r²SCAN run on 4H-carborundum, S_Si, 4H polytype, charge +2, on the Si site with 4 C at 1.88 to 1.89 Å, atom: Si with 4 C at 1.86 to 1.95 Å, 3.1 Å from the defect finished: ground-state Bader charge of Si = 2.73 e, change in Si Bader charge relative to the perfect crystal = -0.01 e
PBE0-D3(BJ)/SMD//B3LYP-D4 run on aqueous cleavage of the Si-O bond of Si(OSiH3)2F-OSiH3 (a cluster model of SiO2) by water (helped by NH4⁺), microsolvated by 3 extra waters, 1 mol/L etchant, associative route (remark: this method missed its lab check) finished: Gibbs free energy barrier at 25 °C (largest rise from the reactants or any preceding minimum) = 66.5 kJ mol⁻¹, log10 of the per-bond transition state theory rate in s⁻¹ at 25 °C in 1 M etchant = 1.1
RPBE run on molybdenum in Im3̄m, no. 229, Pt_Mo-V_Mo associate, in the lowest-lying minimum on its diffusion path (remark: a rival form or path lies close; the same calculation in PBEsol missed its lab check) finished: relaxation volume = -6.5 Å³
RPBE on rescaled r2SCAN geometries run on titanium disilicide in Fddd, no. 70, free-standing (001) slab, 1.07 nm thick,, axes chosen so that a < b < c, 5-atomic-layer slab, ordered oxygen overlayer on the upper surface, coverage 5.1 atoms nm⁻², 300 K, current in the [100] direction (remark: not checked against measurements) finished: ballistic-limit G/W = 6.27 G₀/nm, ballistic conductance per unit area = 0.452 ×10¹⁵ S/m², conductance per unit cross section relative to bulk in the ballistic limit = 0.683, (σ/τ)/(σ/τ)_bulk at equal constant τ = 0.390
ωB97M-V//ωB97X-D3(BJ) run on gaseous Ir(NO), name: nitrosyliridium finished: Ir 5d AO contribution to the ionized MO (vertical ionization) = 100 %, hole-orbital RMS radius (vertical ionisation) = 1.1 Å
rev-vdW-DF2 on r2SCAN+rVV10 geometries run on single Y atom on unsupported 1H-phase MoS₂ monolayer with a pore left by removing one Mo and its full shell of six S (remark: the same calculation in r2SCAN+rVV10 missed its lab check; the empty opening is metastable) finished: E_bind at the most favourable binding site, free-atom reference, positive when bound = 7.82 eV, energy of the transition state for crossing the sheet, with the free atom as zero = -7.28 eV, energy of the lowest-energy site referenced to the adatom on the pristine sheet = -5.29 eV, E_TS for penetration vs. adatom on the pristine sheet = -4.75 eV
ωB97M-V/C-PCM//B3LYP-D4 run on the aqueous cleavage of the B-F bond of [B(OH)F2-F]⁻ by water, 3 further explicit waters, in pure water, dissociative path (remark: this method missed its lab check; rough, as its top isn't a saddle) finished: Gibbs free energy barrier at 25 °C (largest rise from the reactants or any preceding minimum) = 95.3 kJ mol⁻¹, log₁₀(k_TST/s⁻¹) per bond (pure H₂O, 25 °C) = -3.9
PBEsol on HSE06 geometries run on beta-trisilicon tetranitride in P6₃/m, no. 176, Ptᵢ, charge +1, spin 1/2, about Ci symmetry, nucleus: Si with 4 N at 1.71 to 1.77 Å, 2.8 Å from the atom with the most spin, mean of 2 alike finished: integrated spin magnetization in the atom's Voronoi volume = 0.000 electrons
RPBE run on regular In-O bond near the a-Al₂O₃/a-In₃GaZn₂O₈ interface, 1.7 Å into the amorphous In3GaZn2O8 from interface 1, total charge 0, reaction: among the atoms of In-O + HF, a step that breaks In-O, Zn-O, O-Al and O-H and forms Ga-F, In-O, In-O and O-H (remark: one path at one site in one model; not checked against measurements) finished: ΔE = E_final − E_initial = -0.67 eV
r2SCAN+rVV10 run on Ge-doped m-ZrO₂ (P21/c), 6.25 cat% Ge, film constrained in plane to the (111) net of the polar phase, biaxially strained by 0%, own lowest-energy orientation, alloy modeled by one Zr₃₀Ge₂O₆₄ SQS (remark: the monoclinic phase is strongly distorted) finished: cell volume divided by the number of cation sites = 35.25 Å³, mean in-plane stress (tensile positive) = 3.5 GPa
rev-vdW-DF2 run on SiH₂OC(CH₃)(CHC(CH₃)(O))_ad → acac_ad + SiH₂_ad on RhSi(011) (MnP prototype, Si termination, b < a < c), acac: acetylacetonate (remark: this method missed its lab check) finished: activation energy (E_a) relative to the adsorbed reactant state = 1.18 eV
r²SCAN run on amorphous oxide with a metal composition of In:Ga:Zn = 2:1:1, O atom (bonded to 1 In, 2 Ga and 1 Zn; to 2 Ga and 1 Zn without the defect; 3.22 Å from the defect) at an O vacancy holding two H (charge +2; as one H on metal and a hydroxyl; the missing O was bonded to 2 Ga and 1 Zn; nearest metals Ga at 1.8 Å, Ga at 1.9 Å, Zn at 2.1 Å, Ga at 2.5 Å and Ga at 3.7 Å) (remark: not checked against measurements; a learned potential made the glass; without the cell's charged background, about 0.2 eV higher per unit of positive charge; with the core hole its sign may differ) finished: O 1s XPS binding energy shift (initial-state approximation) referenced to the mean of all O sites in the defect-free film = 0.90 eV, O 1s binding energy shift without final-state effects, relative to the same atom in the absence of the defect = 0.15 eV
HSE06 at r2SCAN's lattice run on diamond cubic elemental silicon in Fd3̄m, no. 227, C_Si-Hᵢ associate, 0 charge state, C_3v configuration finished: length of the C–H bond at the defect center in a supercell of 64 lattice sites with single-k-point sampling = 1.117 Å
r²SCAN run on a-InGaO (In:Ga = 1:1), In atom (neighbours O at 2.01, 2.06, 2.09, 2.27 and 2.54 Å; nearest metal Ga at 3.30 Å; 3.92 Å from the defect) at an O vacancy holding one H (charge 0; as H on metal; the missing O was bonded to 1 In and 2 Ga; nearest metals In at 1.6 Å, Ga at 2.0 Å, Ga at 2.7 Å, Ga at 3.5 Å and In at 3.7 Å) (remark: a learned potential made the glass; this form is never the stable one in HSE06) finished: s-orbital spin population in the atom's PAW sphere = 0.002 electrons, p-orbital spin population in the atom's PAW sphere = 0.001 electrons, local d spin magnetization in the PAW sphere = 0.001 electrons
HSE06 on r2SCAN geometries run on BAs in F-43m, coherent twin boundary on (111), a rotation twin, under 2% tensile biaxial strain in the plane, repeated every 36 Å (remark: not checked against measurements) finished: calculated energy gap E_g of the pristine crystal (no fault) = 1.750 eV
r2SCAN+rVV10 run on (100) surface of HfF₄ with one extra HfF₄ unit, ligand transfer F* + Si(CH3)4 → CH3* + SiF(CH3)3, which hands CH3 to the added Hf atom (originally bonded to 6 F), cell area 1.52 nm² finished: C-Hf distance of the newly formed bond in the product = 2.16 Å
scalar-relativistic ωB97M-V run on isolated Ag⁰–Cs⁰ atom pair, lowest state found, impact parameter b = 0, vs. E_cm (remark: not checked against measurements) finished: internuclear separation at closest approach for E = 1000 eV = 0.730 Å, internuclear separation at closest approach for E = 3000 eV = 0.527 Å
r²SCAN run on extra Cu atom in phosphosilicate glass with one P to eight Si, 0 charge state, average over supercells (remark: the glass is a bond-switching model) finished: Q_Bader(Cu) at the initial minimum of the migration path = 0.61 e, total magnetization at the starting point of the migration path = 1 μB, d_NN(Cu) in the initial state of migration = 1.86 Å, initial-state strain energy of the glass matrix for migration = 3.44 eV
optB88-vdW//rev-vdW-DF2 run on reaction Ru(EtCp)* + O* → Ru(cyclo[C(CHCH3)CHCHCHCH])* + OH* on Ru(0001) (remark: this method puts whole depositions too far uphill) finished: reaction energy at infinite separation of the adsorbed species = 0.78 eV
harmonic transition-state theory on RPBE//rev-vdW-DF2 run on the reaction SiHOC(CH3)(CHC(CH3)(O))* → acac* + SiH* on Co/Si-terminated CoSi(100), acac: acetylacetonate (remark: the barrier may be too low, as DFT didn't follow the whole path) finished: log10 of the forward rate constant in s⁻¹ at 200 °C = 4.0, log10 of the forward rate constant in s⁻¹ at 300 °C = 5.7, log10 of the forward rate constant in s⁻¹ at 400 °C = 6.9, 300 °C reverse rate constant per site at unit coverages, log10(k/s⁻¹) = 6.8
harmonic transition-state theory on RPBE//rev-vdW-DF2 run on surface reaction Al(C₂H₅)F₂_ads → AlF₂_ads + C₂H₅_ads on RuAl(100), Al termination finished: log10 of the forward rate constant in s⁻¹ at 200 °C = 0.1, log10 of the forward rate constant in s⁻¹ at 300 °C = 2.4, log10 of the forward rate constant in s⁻¹ at 400 °C = 4.0, 300 °C reverse rate constant per site at unit coverages, log10(k/s⁻¹) = 8.2, reactive sticking coefficient at 300 °C (log10) = -1.5
HSE06 run on C dangling bond (backed by three Si, a C adatom over a second-layer C) with added H near the interface of SiO2 on the polar faces of 4H-SiC (model 2), depth 0.4 Å in a-SiO₂ from interface 1, on Si-face 4H-SiC (0001) (remark: one site in one model; a lower structure may be missing; this method missed its lab check) finished: passivation reaction energy referenced to H₂ molecules, with the Fermi level at midgap of 4H-SiC (negative = exothermic) = -1.45 eV
LAK on r2SCAN geometries run on a-InGaZnO₄, O atom (bonded to 4 In at 2.09 to 2.32 Å), quenched sample no. 8, free of defects (remark: such values missed their lab check; a learned potential made the glass) finished: oxygen-17 quadrupolar coupling C_Q = -1.91 MHz
ωB97M-V without VV10//ωB97X-D3(BJ) run on gaseous MoSCl2, name: dichlorosulfidomolybdenum (remark: not checked against measurements) finished: orientationally averaged static electronic polarizability = 13.6 Å³